Within r2SCAN+rVV10, monoclinic Ba2 Cd3 In1 (Cm, No. 8) is found to have a spectral bandwidth of optical hyperbolicity of 0.00 eV, a C* of 7, a perceptual lightness L* of 78.7, an a* (+ red, − green) of 3, a b* color value (+ yellow, − blue) of 7 and a lowest plasma energy ħω_p over all polarisations of 2.37 eV.
orthorhombic Ta13 W3 (Amm2, No. 38) was studied in r2SCAN+rVV10, where its spectral bandwidth of optical hyperbolicity equals 0.00 eV, its C* equals 2, its perceptual lightness L* equals 73, its a* (+ red, − green) equals 1, its b* color value (+ yellow, − blue) equals -1 and its lowest plasma energy ħω_p over all polarisations equals 7.33 eV.
Within r²SCAN, hexagonal As1 Hf9 W4 (P63/mmc, No. 194) is found to have a spectral bandwidth of optical hyperbolicity of 0.00 eV, a C* of 3, a perceptual lightness L* of 78.1, an a* (+ red, − green) of 0.00, a b* color value (+ yellow, − blue) of 3 and a lowest plasma energy ħω_p over all polarisations of 1.67 eV.
tetragonal Al16 Ni3 Sc4 (P4/mmm, No. 123) was studied in r²SCAN, where its spectral bandwidth of optical hyperbolicity equals 0.00 eV, its C* equals 3, its perceptual lightness L* equals 80, its a* (+ red, − green) equals -3, its b* color value (+ yellow, − blue) equals 0.0 and its lowest plasma energy ħω_p over all polarisations equals 2.07 eV.
Within r²SCAN, orthorhombic Rh3 Te2 (Cmcm, No. 63) is found to have a spectral bandwidth of optical hyperbolicity of 0.00 eV, a C* of 2, a perceptual lightness L* of 78, an a* (+ red, − green) of 1, a b* color value (+ yellow, − blue) of -2 and a lowest plasma energy ħω_p over all polarisations of 3.00 eV.
tetragonal Bi1 La2 N1 (P4/nmm, No. 129) was studied in r²SCAN, where its spectral bandwidth of optical hyperbolicity equals 0.00 eV, its C* equals 2, its perceptual lightness L* equals 67.5, its a* (+ red, − green) equals -1, its b* color value (+ yellow, − blue) equals -1 and its solar absorption efficiency of a flat surface equals 64 %.
monoclinic As2 Mg1 (C2/m, No. 12) was studied in r2SCAN+rVV10, where its spectral bandwidth of optical hyperbolicity equals 2.59 eV, its C* equals 1, its perceptual lightness L* equals 81.4, its a* (+ red, − green) equals -1, its b* color value (+ yellow, − blue) equals 0.0 and its lowest plasma energy ħω_p over all polarisations equals 1.68 eV.
rhombohedral O1 Zr3 (R-3c, No. 167) was studied in r²SCAN, where its spectral bandwidth of optical hyperbolicity equals 0.00 eV, its C* equals 3, its perceptual lightness L* equals 78.1, its a* (+ red, − green) equals 0.00, its b* color value (+ yellow, − blue) equals 3 and its lowest plasma energy ħω_p over all polarisations equals 1.78 eV.
orthorhombic Hf1 N3 Zr5 (Cmmm, No. 65) was studied in r2SCAN+rVV10, where its spectral bandwidth of optical hyperbolicity equals 0.00 eV, its C* equals 1, its perceptual lightness L* equals 71, its a* (+ red, − green) equals 0.00, its b* color value (+ yellow, − blue) equals 1 and its lowest plasma energy ħω_p over all polarisations equals 2.97 eV.
Within r2SCAN+rVV10, hexagonal Ag7 Sn1 (P-6m2, No. 187) is found to have a spectral bandwidth of optical hyperbolicity of 0.00 eV, a C* of 2, a perceptual lightness L* of 90, an a* (+ red, − green) of 1, a b* color value (+ yellow, − blue) of 2 and a lowest plasma energy ħω_p over all polarisations of 5.57 eV.
Within r²SCAN, B1 LaTe is found to have a spectral bandwidth of optical hyperbolicity of 0.00 eV, a C* of 28, a perceptual lightness L* of 54, an a* (+ red, − green) of 15, a b* color value (+ yellow, − blue) of 24 and a lowest plasma energy ħω_p over all polarisations of 4.96 eV.
Within r²SCAN, tetragonal Si1 Ti1 Y1 (P4/nmm, No. 129) is found to have a spectral bandwidth of optical hyperbolicity of 0.00 eV, a C* of 5, a perceptual lightness L* of 74, an a* (+ red, − green) of 2, a b* color value (+ yellow, − blue) of -4 and a lowest plasma energy ħω_p over all polarisations of 1.80 eV.